Simulation summary

- amorphous InGaZnO4 of low density (5.24 g/cm³), O atom (bonded to 2 In and 1 Zn; 3.93 Å from the defect) at interstitial H (charge -1; as H on metal; nearest metals Ga at 1.6 Å, Zn at 2.4 Å, Zn at 2.4 Å, Zn at 2.8 Å and In at 3.0 Å): r2SCAN (remark: not checked against measurements; a learned potential made the glass; usually not the lowest form at this charge; without the cell's charged background, about 0.2 eV higher per unit of positive charge; with the core hole its sign may differ) initial-state O 1s core-level binding energy shift relative to the O average in the defect-free film 0.11 eV, defect-induced initial-state shift in the O 1s binding energy of the same atom -0.09 eV
- amorphous indium gallium zinc oxide with an atomic ratio of In:Ga:Zn = 2:1:1, O atom (bonded to 3 In and 1 Zn; 3.86 Å from the defect) at an O vacancy holding two H (charge +2; as one H on metal and a hydroxyl; the missing O was bonded to 4 In; nearest metals In at 2.0 Å, In at 2.3 Å, In at 2.4 Å, In at 2.7 Å and In at 3.6 Å): r2SCAN (remark: not checked against measurements; a learned potential made the glass; without the cell's charged background, about 0.2 eV higher per unit of positive charge; with the core hole its sign may differ) initial-state O 1s core-level binding energy shift relative to the O average in the defect-free film 0.52 eV, defect-induced initial-state shift in the O 1s binding energy of the same atom 0.01 eV
- amorphous Ga-Zn oxide (Ga:Zn = 5:1), O atom (neighbours Ga at 1.76 Å (which has 3 O), Ga at 1.79 Å (4 O); 2.21 Å from the defect) at an O vacancy holding one H (charge +1; as H on metal; the missing O was bonded to 3 Ga; nearest metals Ga at 1.7 Å, Ga at 1.8 Å, Ga at 2.2 Å, Ga at 3.5 Å and Ga at 3.5 Å): r2SCAN (remark: not checked against measurements; a learned potential made the glass; without the cell's charged background, about 0.2 eV higher per unit of positive charge; with the core hole its sign may differ) initial-state O 1s core-level binding energy shift relative to the O average in the defect-free film -0.50 eV, defect-induced initial-state shift in the O 1s binding energy of the same atom -1.10 eV
- amorphous In-Ga oxide (In:Ga = 1:5), O atom (bonded to 3 Ga; 3.79 Å from the defect) at interstitial H (charge +1; as a hydroxyl; nearest metals Ga at 2.4 Å, Ga at 2.5 Å, In at 2.5 Å, Ga at 2.8 Å and Ga at 2.9 Å): r2SCAN (remark: not checked against measurements; a learned potential made the glass; without the cell's charged background, about 0.2 eV higher per unit of positive charge; with the core hole its sign may differ) initial-state O 1s core-level binding energy shift relative to the O average in the defect-free film 0.38 eV, defect-induced initial-state shift in the O 1s binding energy of the same atom 0.17 eV
- amorphous Ga2O3, O atom (bonded to 3 Ga; 3.02 Å from the defect) at interstitial H (charge +1; as a hydroxyl; nearest metals Ga at 2.5 Å, Ga at 2.7 Å, Ga at 2.8 Å, Ga at 2.8 Å and Ga at 2.8 Å): r2SCAN (remark: not checked against measurements; a learned potential made the glass; without the cell's charged background, about 0.2 eV higher per unit of positive charge; with the core hole its sign may differ) initial-state O 1s core-level binding energy shift relative to the O average in the defect-free film -0.09 eV, defect-induced initial-state shift in the O 1s binding energy of the same atom 0.07 eV
- amorphous In-Ga oxide (In:Ga = 1:1), O atom (bonded to 2 In and 2 Ga; 3.09 Å from the defect) at an O vacancy (charge 0; the missing O was bonded to 1 In and 2 Ga; nearest metals Ga at 1.6 Å, In at 2.2 Å, Ga at 3.1 Å, Ga at 3.7 Å and In at 3.8 Å): r2SCAN (remark: not checked against measurements; a learned potential made the glass; with the core hole its sign may differ) initial-state O 1s core-level binding energy shift relative to the O average in the defect-free film 0.03 eV, defect-induced initial-state shift in the O 1s binding energy of the same atom 0.02 eV
- amorphous indium gallium zinc oxide with an atomic ratio of In:Ga:Zn = 5:1:6, O atom (bonded to 2 In and 2 Zn; 3.58 Å from the defect) at an O vacancy holding two H (charge +2; as one H on metal and a hydroxyl; the missing O was bonded to 2 In and 1 Ga; nearest metals Ga at 1.7 Å, In at 2.1 Å, Zn at 3.2 Å, In at 3.3 Å and Zn at 3.4 Å): r2SCAN (remark: not checked against measurements; a learned potential made the glass; without the cell's charged background, about 0.2 eV higher per unit of positive charge; with the core hole its sign may differ) initial-state O 1s core-level binding energy shift relative to the O average in the defect-free film 0.03 eV, defect-induced initial-state shift in the O 1s binding energy of the same atom 0.01 eV
- amorphous In-Zn oxide (In:Zn = 1:1), O atom (bonded to 1 In and 3 Zn; 3.57 Å from the defect) at interstitial H (charge +1; as a hydroxyl; nearest metals Zn at 2.4 Å, In at 2.5 Å, Zn at 2.6 Å, In at 2.6 Å and In at 2.7 Å): r2SCAN (remark: not checked against measurements; a learned potential made the glass; without the cell's charged background, about 0.2 eV higher per unit of positive charge; with the core hole its sign may differ) initial-state O 1s core-level binding energy shift relative to the O average in the defect-free film -0.27 eV, defect-induced initial-state shift in the O 1s binding energy of the same atom 0.37 eV
- amorphous indium gallium zinc oxide with an atomic ratio of In:Ga:Zn = 2:2:1, O atom (bonded to 2 In and 1 Ga; 3.93 Å from the defect) at interstitial H (charge +1; as a hydroxyl; nearest metals Ga at 2.3 Å, Ga at 2.4 Å, Ga at 2.6 Å, Zn at 2.7 Å and In at 2.7 Å): r2SCAN (remark: not checked against measurements; a learned potential made the glass; without the cell's charged background, about 0.2 eV higher per unit of positive charge; with the core hole its sign may differ) initial-state O 1s core-level binding energy shift relative to the O average in the defect-free film -0.18 eV, defect-induced initial-state shift in the O 1s binding energy of the same atom 0.06 eV
- amorphous indium gallium zinc oxide with an atomic ratio of In:Ga:Zn = 1:3:2, O atom (bonded to 3 Ga; 3.66 Å from the defect) at interstitial H (charge -1; as a hydroxyl; nearest metals Ga at 2.5 Å, Zn at 2.5 Å, Ga at 2.6 Å, In at 3.0 Å and Zn at 3.4 Å): r2SCAN (remark: not checked against measurements; a learned potential made the glass; metals trap two of the electrons, and in HSE06 such forms are almost never as stable as charge +1; without the cell's charged background, about 0.2 eV higher per unit of positive charge; with the core hole its sign may differ) initial-state O 1s core-level binding energy shift relative to the O average in the defect-free film -0.20 eV, defect-induced initial-state shift in the O 1s binding energy of the same atom -0.43 eV
- In$_2$O$_3$ in the amorphous phase, O atom (bonded to 4 In; 3.28 Å from the defect) at an O vacancy (charge +2; the missing O was bonded to 3 In; nearest metals In at 2.2 Å, In at 2.4 Å, In at 2.6 Å, In at 3.2 Å and In at 3.6 Å): r2SCAN (remark: not checked against measurements; a learned potential made the glass; without the cell's charged background, about 0.2 eV higher per unit of positive charge; with the core hole its sign may differ) initial-state O 1s core-level binding energy shift relative to the O average in the defect-free film 0.28 eV, defect-induced initial-state shift in the O 1s binding energy of the same atom 0.13 eV
- amorphous In-Ga-Zn oxide (In:Ga:Zn = 3:1:2), O atom (bonded to 1 In and 2 Zn; 3.09 Å from the defect) at an O vacancy holding two H (charge +2; as one H on metal and a hydroxyl; the missing O was bonded to 2 In and 1 Ga; nearest metals In at 2.1 Å, In at 2.4 Å, Ga at 2.4 Å, Ga at 3.2 Å and Zn at 3.5 Å): r2SCAN (remark: not checked against measurements; a learned potential made the glass; without the cell's charged background, about 0.2 eV higher per unit of positive charge; with the core hole its sign may differ) initial-state O 1s core-level binding energy shift relative to the O average in the defect-free film 0.01 eV, defect-induced initial-state shift in the O 1s binding energy of the same atom 0.17 eV
- amorphous indium gallium zinc oxide with an atomic ratio of In:Ga:Zn = 1:2:1, O atom (bonded to 2 In and 1 Ga; 3.04 Å from the defect) at interstitial H (charge +1; as a hydroxyl; nearest metals Ga at 2.4 Å, In at 2.6 Å, In at 2.7 Å, In at 2.9 Å and In at 3.0 Å): r2SCAN (remark: not checked against measurements; a learned potential made the glass; without the cell's charged background, about 0.2 eV higher per unit of positive charge; with the core hole its sign may differ) initial-state O 1s core-level binding energy shift relative to the O average in the defect-free film -0.46 eV, defect-induced initial-state shift in the O 1s binding energy of the same atom -0.09 eV
- amorphous indium gallium zinc oxide with an atomic ratio of In:Ga:Zn = 1:3:6, O atom (bonded to 2 Ga and 1 Zn; to 2 Ga and 2 Zn without the defect; 3.36 Å from the defect) at an O vacancy (charge +2; the missing O was bonded to 1 In and 3 Zn; nearest metals Zn at 2.2 Å, In at 2.4 Å, Zn at 2.8 Å, Ga at 3.0 Å and Zn at 3.0 Å): r2SCAN (remark: not checked against measurements; a learned potential made the glass; without the cell's charged background, about 0.2 eV higher per unit of positive charge; with the core hole its sign may differ) initial-state O 1s core-level binding energy shift relative to the O average in the defect-free film 0.01 eV, defect-induced initial-state shift in the O 1s binding energy of the same atom -0.51 eV
- amorphous indium gallium zinc oxide with an atomic ratio of In:Ga:Zn = 10:1:1, O atom (bonded to 2 In and 2 Zn; 3.38 Å from the defect) at an O vacancy (charge 0; the missing O was bonded to 2 In and 1 Zn; nearest metals In at 1.7 Å, In at 1.9 Å, Zn at 2.1 Å, In at 3.4 Å and In at 3.5 Å): r2SCAN (remark: not checked against measurements; a learned potential made the glass; it may ionize in a larger cell; with the core hole its sign may differ) initial-state O 1s core-level binding energy shift relative to the O average in the defect-free film -0.18 eV, defect-induced initial-state shift in the O 1s binding energy of the same atom 0.09 eV
- amorphous InGaO_x (In/Ga = 2/1), O atom (bonded to 2 In and 1 Ga; 3.42 Å from the defect) at an O vacancy (charge +2; the missing O was bonded to 3 In and 1 Ga; nearest metals Ga at 2.1 Å, In at 2.2 Å, In at 2.6 Å, In at 2.6 Å and Ga at 3.3 Å): r2SCAN (remark: not checked against measurements; a learned potential made the glass; without the cell's charged background, about 0.2 eV higher per unit of positive charge; with the core hole its sign may differ) initial-state O 1s core-level binding energy shift relative to the O average in the defect-free film -0.10 eV, defect-induced initial-state shift in the O 1s binding energy of the same atom 0.18 eV